When Sc substituting for Ta in TaSi3C4 (Amm2) (1 in 4) is calculated with r²SCAN+SOC, the average DOS within approximately ±0.4 eV of the Fermi level is 0.195 states/eV per atom. We ran GAM on TiNb2Pt (P4_2/mmc) and found that its average DOS within approximately ±0.4 eV of the Fermi level is 0.969 states/eV per atom. When ordered WCr2Ge0.5Si0.5 (P4/mmm) is calculated with DFT (PBEsol), the average DOS within approximately ±0.4 eV of the Fermi level is 0.916 states/eV per atom, the spin polarisation in the vicinity of the Fermi level is -13.92 % and the largest local spin magnetic moment μ_spin is 0.768 μ_B. We ran r2SCAN meta-GGA on Mn substituting for Ru in Ti3Ru2Fe (P4/mmm) (12.5% Mn) (remark: doubtful: the average over energy may be far from the value at the Fermi level itself, and can even change the other way) and found that its average DOS within approximately ±0.4 eV of the Fermi level is 0.280 states/eV per atom. When RuRhAl12 (Amm2) is calculated with r2SCAN meta-GGA, the average DOS within approximately ±0.4 eV of the Fermi level is 0.291 states/eV per atom. When a Sb(Bi) center in NiBi2 (Pa-3) (1 of 16 replaced) is calculated with DFT (PBEsol), the average DOS within approximately ±0.4 eV of the Fermi level is 0.511 states/eV per atom. We ran MS2 on an In(Al) center in Sr3Al2Sn4 (C2/m) (1 of 6 replaced) and found that its average DOS within approximately ±0.4 eV of the Fermi level is 0.218 states/eV per atom. We ran r2SCAN meta-GGA on Al substituting for Cu in Li2CuRhO4 (P2/m) (1 in 4) and found that its average DOS within approximately ±0.4 eV of the Fermi level is 0.288 states/eV per atom, its spin polarisation in the vicinity of the Fermi level is -31.22 %, its net μ_spin per cell is 3.748 μ_B and its largest local spin magnetic moment μ_spin is 0.629 μ_B. When a neutral V(Bi) center (site 3 of 3) in LaBi3Fe4O12 (Pm) (periodic cell with 40 atoms) is calculated with DFT (PBEsol) (remark: doubtful: the moment doesn't fit the electron count, so bands are partly filled on this k-mesh), the average DOS within approximately ±0.4 eV of the Fermi level is 0.499 states/eV per atom, the spin polarisation in the vicinity of the Fermi level is -52.64 %, the net μ_spin per cell is 25.41 μ_B and the largest local spin magnetic moment μ_spin is 2.682 μ_B. When a Zn(Au) center in Sc4Ir2Au (R-3m) (1 of 4 replaced) is calculated with HSE06 hybrid DFT, the average DOS within approximately ±0.4 eV of the Fermi level is 0.470 states/eV per atom. We ran vdW-DF2 on a neutral Ru-on-Ge antisite in LaNiRuGe2 (I-4m2) (25-atom cell) and found that its average DOS within approximately ±0.4 eV of the Fermi level is 0.687 states/eV per atom. When a Ga(Zn) center (11-fold site) in Ir2AuZn4 (Cmmm) (1 of 16 replaced) is calculated with DFT (PBEsol), the average DOS within approximately ±0.4 eV of the Fermi level is 0.283 states/eV per atom.